Simulation summary

otherwise bare Si(001)-(2×1) strained −3.0% in plane, reaction SiH2* → SiH* + H* (decomposition of an adsorbed fragment; the group's H moves to a surface Si atom that is two bonds from its site) bridging the two atoms of one dimer (Si and Si), slab model with a 2.22 nm² lateral cell / rev-vdW-DF2//r2SCAN+rVV10 (remark: r2SCAN+rVV10 missed its lab check on barriers; the path was followed in a higher electronic state) / activation energy: 0.99 eV / energy barrier of the reverse step: 0.77 eV
amorphous SiO2 with 4.1×10¹⁴ OH/cm², reaction O-H* + BuCCH → O-(BuCCH·H)* (BuCCH = 1-hexyne), 1.45 nm² of surface per supercell / rev-vdW-DF2//r2SCAN+rVV10 (remark: r2SCAN+rVV10 missed its lab check on barriers; one patch of a glass that a learned potential made; the slab has a lower form) / activation barrier from the adsorbed state: 1.40 eV / ΔETS (vs. separated reactants): 0.51 eV